HSE06 run on Cd2Zn3SSe4 (C2), (100) surface, 13.7 Å film finished: calculated minimum direct energy gap = 1.779 eV
HISS run on ZnCN2 (I-42d), (110) surface, 6.2 Å film (remark: doubtful: the cells may differ in a second way, such as a distortion that only some of them made, so their differences needn't come from the stated change) finished: calculated minimum direct energy gap = 5.995 eV
HSE06 run on PbTe2 (Pa-3), (001) surface, 7.6 Å film finished: calculated minimum direct energy gap = 1.418 eV
HSE06 run on YScCS (11-20) (P63mc, #186), 5.3 Å thin film finished: calculated minimum direct energy gap = 1.139 eV
LDA (VWN) run on cubic BaF2 (110), 6.5 Å thin film finished: calculated minimum direct energy gap = 5.599 eV; vs observed: bulk BaF2 (fluorite, Fm-3m): smallest direct gap = 11.0 eV (single crystal, Γ15-Γ1 interband transition, above exciton peak, reflection spectra)
r2SCAN run on Zn3SSeTe (100) (Imm2, #44), 8.1 Å thin film finished: calculated minimum direct energy gap = 2.013 eV
HSE06 run on NaAlI4 (100) (I-4, #82), 7.1 Å thin film finished: calculated minimum direct energy gap = 5.136 eV
HSE12 run on LiInSi2O6 clinopyroxene (001), 10.1 Å thin film finished: calculated minimum direct energy gap = 3.901 eV
GW (G₀W₀@r2SCAN) run on CaMgGe (Pnma, #62) finished: calculated minimum direct energy gap = 0.460 eV
HSE06 run on CsAgTeCl6 (11-20) (P312, #149), 3.5 Å thin film (remark: doubtful: a missing or small moment may come from starting with too little spin, or none) finished: calculated minimum direct energy gap = 0.571 eV
HISS run on PbO2 (110) (C2/m, #12), 8.8 Å thin film finished: calculated minimum direct energy gap = 2.036 eV
SCAN+rVV10 run on TiRhAs (110) (F-43m, #216), 8.2 Å thin film finished: calculated minimum direct energy gap = 0.147 eV
PBEsol run on IrPTe (Pbca) finished: calculated minimum direct energy gap = 0.886 eV
HSE06 run on Ba2NF (R-3m), (10-10) surface, 3.4 Å film finished: calculated minimum direct energy gap = 0.944 eV
r2SCAN run on YHOSe (P21/m, #11) finished: calculated minimum direct energy gap = 3.184 eV
HSE12 run on K2TlVSe4 (100) (I-42m, #121), 7.8 Å thin film finished: calculated minimum direct energy gap = 2.734 eV